- Sn₃Cd₆Ba₂(112̄1) surface (P6̄2m): r²SCAN surface energy 0.57 J/m²
- CoZrP(210) surface (Pnma), no spin: r²SCAN surface energy 1.94 J/m²